Calculated properties

r²SCAN+D3(BJ)-ATM run on yttrium scandium oxide (YScO2) (R-3m, rhombohedral), (10-10) surface plane, 10.2 Å thick layer finished: vacuum work function = 3.02 eV
r2SCAN meta-GGA run on (001) Au3InSbBi surface (P2_1/m, monoclinic), 8.8 Å thick layer finished: vacuum work function = 4.37 eV
vdW-DF-cx run on YScCu2 (P4/mmm), (110) surface, 9.4 Å film finished: vacuum work function = 3.41 eV
HSE06 hybrid DFT run on (11-20) CuGePSe surface (R3m, rhombohedral), 5.8 Å thick layer finished: vacuum work function = 5.63 eV
r²SCAN+D3(BJ) run on yttrium platinum selenide (Y5PtSe4) (I4/mmm, tetragonal), (100) surface plane, 6.0 Å thick layer finished: vacuum work function = 2.99 eV
SG4 run on barium magnesium platinum germanide (BaMgPtGe2) (I-4m2, tetragonal), (100) surface plane, 8.8 Å thick layer finished: vacuum work function = 3.17 eV
r2SCAN meta-GGA run on (100) intermetallic Fe8Zn surface (I4/mmm, tetragonal), 8.4 Å thick layer finished: vacuum work function = 3.84 eV
HSE06 hybrid DFT run on (11-20) intermetallic Ru2Co3Ni surface (P3m1, trigonal), 6.5 Å thick layer (remark: doubtful) finished: vacuum work function = 4.37 eV
r²SCAN+rVV10 run on (110) L21 MgNi2Sb surface, 10.8 Å thick layer finished: vacuum work function = 4.14 eV
HSE06 hybrid DFT run on titanium vanadium silicide (Ti2VSi3) (Amm2, orthorhombic), (010) surface plane, 9.3 Å thick layer finished: vacuum work function = 4.39 eV
BLYP run on (10-11) intermetallic Ir3Cu2 surface (R-3m, rhombohedral), 9.2 Å thick layer finished: vacuum work function = 4.56 eV
r²SCAN+SOC run on (110) intermetallic Y2ScZn surface (P4mm, tetragonal), 7.3 Å thick layer finished: vacuum work function = 3.06 eV
DFT (PBEsol) run on calcium nickel antimonide (Ca6NiSb2) (P-62m, hexagonal), (10-10) surface plane, 21.4 Å thick layer finished: vacuum work function = 2.84 eV
HSE06 hybrid DFT run on MgPd5Ag4 (P4/mmm), (101) surface, 6.2 Å film finished: vacuum work function = 4.37 eV
rev-vdW-DF2 run on CaPt2GeSi (P4/nmm), (100) surface, 6.4 Å film finished: vacuum work function = 4.28 eV
r2SCAN meta-GGA run on scandium zirconium nitride (ScZr4N4) (I4/m, tetragonal), (001) surface plane, 6.8 Å thick layer finished: vacuum work function = 2.40 eV